Calculations on BaNpHfO6 (P-31c) with r2SCAN+U yield a computed band gap of 2.63 eV.

Calculations on AuSn3Se2 (I4/mmm) with r2SCAN+rVV10 yield a plasma frequency of 5.63 eV, a rms Fermi velocity of 10.6 ×10⁵ m/s, a resistivity times mean free path of 17.2 ×10⁻¹⁶ Ω m², a lowest plasma frequency of 5.50 eV, a highest plasma frequency of 5.88 eV and a resistivity times mean free path along best axis of 15.6 ×10⁻¹⁶ Ω m².

With r2SCAN+rVV10, we obtain for C14H17BrN2 (P2_1, monoclinic) an electrons per atom (filled shells, Br 4p) of 5.7 and a band centre from the valence band top (filled shells, Br 4p) of -0.51 eV.

With r2SCAN shifted to the HSE06 gap, we obtain for Rb2NaBO3 (C2, monoclinic) a refractive index at long wavelengths of 1.59, an electronic permittivity of 2.51, a refractive index at 589 nm of 1.60, a birefringence at long wavelengths of 0.038, a birefringence at 589 nm of 0.042 and a Abbe number of 49.

With r2SCAN + spin-orbit coupling, we obtain for magnesium dititanate (Cmc2_1, orthorhombic) a valence spin splitting of 0.00 meV and a conduction spin splitting of 0.00 meV.

Calculations on NaTl2SnBr5 (Cmc2_1, orthorhombic) with r2SCAN+rVV10 yield an energy above hull of 70 meV/atom, a cohesive energy of 2.90 eV/atom, a density of 5.37 g/cm³ and a formation energy with spin-orbit coupling of -1.000 eV/atom.

With r²SCAN, we obtain for Gd2Pt (Pnma) an elastic constant (C11) of 94.3 GPa, an elastic constant (C12) of 53.3 GPa, an elastic constant (C13) of 55.8 GPa, an elastic constant (C22) of 97.0 GPa, an elastic constant (C23) of 60.8 GPa and an elastic constant (C33) of 104 GPa.

Calculations on HfPdAu (I4mm, tetragonal) with r²SCAN yield a plasma frequency of 4.59 eV, a rms Fermi velocity of 6.57 ×10⁵ m/s, a resistivity times mean free path of 16.0 ×10⁻¹⁶ Ω m², a lowest plasma frequency of 4.07 eV, a highest plasma frequency of 4.83 eV and a resistivity times mean free path along best axis of 14.9 ×10⁻¹⁶ Ω m².